Task: estimate the rev-vdW-DF2 result for a C6H8 (1,3-cyclohexadiene) adlayer on Rh(100) (1.16 nm² cell, chd: 1,3-cyclohexadiene) (remark: not checked against measurements).
Answer: mean adsorption energy per adsorbate (negative if bound) (0.9 per nm²) -2.68 eV, mean adsorption energy per adsorbate (negative if bound) (1.7 per nm²) -2.56 eV and mean adsorption energy per adsorbate (negative if bound) (3.4 per nm²) -2.00 eV

Task: estimate the RPBE//rev-vdW-DF2 result for an adlayer of AlCl on the Al-terminated (100) surface of NiAl (supercell area of 1.0 nm²) (remark: not checked against measurements; at best metastable in rev-vdW-DF2; a forced packing, past saturation).
Answer: mean adsorption energy per adsorbate (negative if bound) (12.1 per nm²) -0.93 eV

Q: What does r2SCAN+rVV10//rev-vdW-DF2 give for CO adlayer/Al-terminated D0₂₃-ZrAl₃(110) (supercell area of 1.47 nm²) (remark: not checked against measurements)?
A: The mean adsorption energy per adsorbate (negative if bound) (0.7 per nm²) is -1.06 eV, the mean adsorption energy per adsorbate (negative if bound) (2.0 per nm²) is -1.04 eV, the mean adsorption energy per adsorbate (negative if bound) (4.1 per nm²) is -0.91 eV, the mean adsorption energy per adsorbate (negative if bound) (6.1 per nm²) is -0.88 eV, the mean adsorption energy per adsorbate (negative if bound) (8.2 per nm²) is -0.87 eV and the mean adsorption energy per adsorbate (negative if bound) (10.2 per nm²) is -0.86 eV.

Q: What does rev-vdW-DF2 give for an adlayer of CH3 on Al/Cu-terminated η2-CuAl(001) (axes b < c < a) (1.23 nm² cell) (remark: not checked against measurements; the surface itself rearranges)?
A: The mean adsorption energy per adsorbate (negative if bound) (9.7 per nm²) is -1.88 eV.